DFT results

| formula | symmetry | functional | cell volume per atom [Å³ per atom] |
|---|---|---|---|
| Cu3Sn2S2 | R-3m | SG4 | 16.9 |